First-principles data

HSE06 gives a vacancy of C next to a vacancy of Si in 4H-SiC (space group P63mc) (4H polytype, charge 0, spin 1, on the hexagonal site of Si and the quasi-cubic site of C, about Cs symmetry, nucleus: Si with 4 C at 1.83 to 1.90 Å, 1.83 Å from the atom with the most spin) (remark: the ground state is unsure; the isotropic part lacks core polarization) an isotropic ²⁹Si hyperfine coupling a of 11.3 MHz and an axial ²⁹Si hyperfine coupling b (A∥ = a + 2b) of -0.52 MHz.

r2SCAN on HSE06 geometries predicts that As on Si's site next to Pt on Si's site in diamond cubic Si (space group Fd-3m) (charge 0, spin 1/2, about Cs symmetry, nucleus: Si with 3 Si at 2.34 to 2.36 Å and 1 As at 2.38 Å, 3.88 Å from the atom with the most spin, mean of 2 alike) (remark: the isotropic part lacks core polarization) has an isotropic ²⁹Si hyperfine coupling a of -15.3 MHz and an axial ²⁹Si hyperfine coupling b (A∥ = a + 2b) of -2.14 MHz.

HSE06 predicts that the complex formed by Mg incorporated on the Si sublattice and an interstitial F atom in alpha-quartz SiO2 (charge -2, spin 1/2, about C1 symmetry, nucleus: Si with 4 O at 1.59 to 1.62 Å, 3.25 Å from the atom with the most spin) (remark: the isotropic part lacks core polarization) has an isotropic ²⁹Si hyperfine coupling a of 2.98 MHz and an axial ²⁹Si hyperfine coupling b (A∥ = a + 2b) of -0.38 MHz.

HSE06 gives the complex formed by P incorporated on the Si sublattice and a vacant N site in beta-Si3N4 (space group P63/m, No. 176) (charge +1, spin 1/2, on the N site with 3 Si at a mean 1.74 Å, about C1 symmetry, nucleus: Si with 4 N at 1.73 Å, 5.89 Å from the atom with the most spin) (remark: this charge is never the stable one; the isotropic part lacks core polarization) an isotropic ²⁹Si hyperfine coupling a of -16.2 MHz and an axial ²⁹Si hyperfine coupling b (A∥ = a + 2b) of -1.57 MHz.